{"compound": "TiCl4 on GaN(0001) where each top Ga atom carries either NH2 (three in four) or NH3 (one in four)", "system": "coverage 0.95 × 10¹⁴ cm⁻², molecular state", "method": "r2SCAN+rVV10", "remark": "the slab has an unscreened polarization field", "deformation energy of the surface [eV]": 0.00, "deformation energy of the adsorbate [eV]": 0.01, "interaction energy of the deformed adsorbate and surface [eV]": -0.47, "nonlocal dispersion term of the adsorption energy [eV]": -0.31, "zero-point energy change on adsorption [eV]": 0.01, "highest harmonic wavenumber of the adsorbate [cm-1]": 497}
{"compound": "the gas-phase dissociation Al(OEt)2 → Al(OEt) + OEt", "method": "ωB97M-V//ωB97X-D3(BJ)", "remark": "not checked against measurements; a structure keeps a stray imaginary mode", "bond dissociation energy at 0 K [eV]": 2.45}
{"compound": "isolated system of one neutral selenium atom and one neutral thallium atom", "system": "lowest state found, head-on (180° c.m. scattering), c.m. energies", "method": "scalar-relativistic ωB97M-V", "remark": "not checked against measurements", "distance of closest approach (at 300 eV) [Å]": 0.947, "distance of closest approach (at 1000 eV) [Å]": 0.702, "distance of closest approach (at 3000 eV) [Å]": 0.514}
{"compound": "wurtzite-structure AlN with 6.25% cation-site occupancy by hafnium and 2.08% charge-compensating metal-site vacancies", "system": "(0001) film, biaxial strain ε = +2%, one quasi-random cation arrangement in an Al44Hf3N48 cell", "method": "LDA", "remark": "the same calculation in r2SCAN+rVV10 missed its lab check", "optical permittivity perpendicular to c": 4.74, "optical permittivity along c": 4.96}
{"compound": "process H2O2 + In(OH)2(PH2)(H2O) → H2O + In(OH)2(OPH2)(H2O) in the aqueous phase", "system": "undissociated species, c = 1 mol/L, pure H2O as implicit solvent only", "method": "r2SCAN-D4/SMD//B3LYP-D4", "remark": "checked against only a few measurements", "Gibbs energy of reaction at 25 °C [kJ/mol]": -287.9}
{"compound": "amorphous SiO2 with a surface OH density of 4.1 nm⁻²", "system": "band of the twist of CH2 bonded to C and Si (mixed with the rock of CH3 bonded to C; the higher in wavenumber of 2 such; one mode per cell) at the reacting site after the step O-H* + Si(nPr)Cl3 → O-Si(nPr)Cl2* + HCl, 1.5 nm² per periodic cell", "method": "r2SCAN+rVV10", "remark": "such values missed their lab check in r2SCAN+rVV10; one small patch, and a learned potential made the glass; the product may have lower forms", "harmonic wavenumber [cm-1]": 1229, "harmonic wavenumber with D in place of H [cm-1]": 1001}
{"compound": "Ruddlesden-Popper Sr3Ti2O7 with 2 Pb for Sr in 2 formula units", "system": "lowest arrangement found, stress-free, space group P-1, the ideal Ruddlesden-Popper cell's axes a ≤ b, single domain at 0 K and fixed strain", "method": "LDA", "remark": "the same calculation in r2SCAN+rVV10 missed its lab check", "lowest principal static permittivity": 57.1, "middle principal static permittivity": 64.1, "highest principal static permittivity": 141}
{"compound": "SiH(NMe2)3 adsorbed on amorphous HfO2 with 6.7 OH per nm²", "system": "coverage 0.84 × 10¹⁴ cm⁻², molecular state", "method": "rev-vdW-DF2//r2SCAN+rVV10", "remark": "not checked against measurements; one small patch, and a learned potential made the glass", "adsorption energy (negative if bound) [eV]": -1.04}